With rev-vdW-DF2, we obtain for Al substituting for one Ni atom 1.7 Å beneath the (100) surface of ferromagnetic Ni a vertical offset of Al above the highest atoms of the clean substrate of -1.69 angstrom, an Al displacement from the ideal lattice site of 0.00 angstrom, a nearest-neighbor Al–Ni distance of 2.46 angstrom, a q_Bader(Al) of 1.97 e, a change in the slab's magnetic moment of -2.5 μB and a maximum host-atom displacement Δr_max of 0.04 angstrom.
Calculations on a single aluminum atom substituted into the ruthenium lattice 4.2 Å beneath the (0001) face with rev-vdW-DF2 yield a vertical offset of Al above the highest atoms of the clean substrate of -4.21 angstrom, an Al displacement from the ideal lattice site of 0.02 angstrom, a nearest-neighbor Al–Ru distance of 2.67 angstrom, a q_Bader(Al) of 1.80 e and a maximum host-atom displacement Δr_max of 0.04 angstrom.
With rev-vdW-DF2, we obtain for Al_Ti in TiSi(210) (Si/Ti-terminated, site depth 3.1 Å) (axes b < c < a) a vertical offset of Al above the highest atoms of the clean substrate of -2.80 angstrom, an Al displacement from the ideal lattice site of 0.36 angstrom, a nearest-neighbor Al–Si distance of 2.57 angstrom, a nearest-neighbor Al–Ti distance of 2.77 angstrom, a q_Bader(Al) of 1.42 e and a maximum host-atom displacement Δr_max of 0.24 angstrom.
Calculations on substitutional Al on one Si site 5.6 Å below the Si-terminated ZrSi2(021) surface (axes c < a < b) with rev-vdW-DF2 yield a vertical offset of Al above the highest atoms of the clean substrate of -5.67 angstrom, an Al displacement from the ideal lattice site of 0.22 angstrom, a nearest-neighbor Al–Si distance of 2.49 angstrom, a nearest-neighbor Al–Zr distance of 2.74 angstrom, a q_Bader(Al) of 0.43 e and a maximum host-atom displacement Δr_max of 0.13 angstrom.
With rev-vdW-DF2, we obtain for Al in place of one Mo atom 2.1 Å below the Mo(110) surface a vertical offset of Al above the highest atoms of the clean substrate of -2.14 angstrom, an Al displacement from the ideal lattice site of 0.02 angstrom, a nearest-neighbor Al–Mo distance of 2.73 angstrom, a q_Bader(Al) of 1.10 e and a maximum host-atom displacement Δr_max of 0.09 angstrom.
Calculations on Al-doped Rh(110) (one substitutional Al in the topmost layer) with rev-vdW-DF2 yield a vertical offset of Al above the highest atoms of the clean substrate of -0.03 angstrom, an Al displacement from the ideal lattice site of 0.03 angstrom, a nearest-neighbor Al–Rh distance of 2.59 angstrom, a q_Bader(Al) of 1.55 e and a maximum host-atom displacement Δr_max of 0.04 angstrom.
Calculations on one Al atom replacing one Si atom 2.5 Å under the Si-terminated (112) face of WSi2 in its tetragonal form with rev-vdW-DF2 yield a vertical offset of Al above the highest atoms of the clean substrate of -2.51 angstrom, an Al displacement from the ideal lattice site of 0.04 angstrom, a nearest-neighbor Al–Si distance of 2.51 angstrom, a nearest-neighbor Al–W distance of 2.63 angstrom, a q_Bader(Al) of 1.85 e and a maximum host-atom displacement Δr_max of 0.35 angstrom.
Calculations on Al in place of one Ni atom 0.1 Å below the Ni/Si-terminated NiSi(010) surface (axes b < a < c) with rev-vdW-DF2 yield a vertical offset of Al above the highest atoms of the clean substrate of 0.45 angstrom, an Al displacement from the ideal lattice site of 0.67 angstrom, a nearest-neighbor Al–Ni distance of 2.38 angstrom, a nearest-neighbor Al–Si distance of 2.58 angstrom, a q_Bader(Al) of 1.31 e and a maximum host-atom displacement Δr_max of 0.94 angstrom.
With rev-vdW-DF2, we obtain for Al in place of one Ni atom 2.1 Å below the Al/Ni-terminated NiAl(110) surface a vertical offset of Al above the highest atoms of the clean substrate of -1.91 angstrom, an Al displacement from the ideal lattice site of 0.23 angstrom, a nearest-neighbor Al–Ni distance of 2.58 angstrom, a r(Al–Al) to the nearest neighbouring Al atom of 2.60 angstrom, a q_Bader(Al) of 0.49 e and a maximum host-atom displacement Δr_max of 0.30 angstrom.
With rev-vdW-DF2, we obtain for a single aluminum atom substituted into the copper lattice 3.6 Å beneath the (100) face a vertical offset of Al above the highest atoms of the clean substrate of -3.52 angstrom, an Al displacement from the ideal lattice site of 0.04 angstrom, a nearest-neighbor Al–Cu distance of 2.56 angstrom, a q_Bader(Al) of 1.54 e and a maximum host-atom displacement Δr_max of 0.08 angstrom.
With rev-vdW-DF2, we obtain for Al in place of one Sc atom 4.9 Å below the Al/Sc-terminated Al3Sc(111) surface a vertical offset of Al above the highest atoms of the clean substrate of -4.83 angstrom, an Al displacement from the ideal lattice site of 0.08 angstrom, a r(Al–Al) to the nearest neighbouring Al atom of 2.83 angstrom, a q_Bader(Al) of 0.17 e and a maximum host-atom displacement Δr_max of 0.05 angstrom.
With rev-vdW-DF2, we obtain for Al in place of one Ti atom 4.2 Å below the Al-terminated γ-TiAl(110) surface (indices of the four-atom cell) a vertical offset of Al above the highest atoms of the clean substrate of -4.15 angstrom, an Al displacement from the ideal lattice site of 0.01 angstrom, a nearest-neighbor Al–Ti distance of 2.71 angstrom, a r(Al–Al) to the nearest neighbouring Al atom of 2.85 angstrom, a q_Bader(Al) of -0.28 e and a maximum host-atom displacement Δr_max of 0.10 angstrom.
With rev-vdW-DF2, we obtain for a single Al-for-Nb substitution 3.3 Å under the terminating Si plane of NbSi2(10-12) a vertical offset of Al above the highest atoms of the clean substrate of -3.34 angstrom, an Al displacement from the ideal lattice site of 0.08 angstrom, a nearest-neighbor Al–Si distance of 2.58 angstrom, a nearest-neighbor Al–Nb distance of 3.13 angstrom, a q_Bader(Al) of 1.53 e and a maximum host-atom displacement Δr_max of 0.13 angstrom.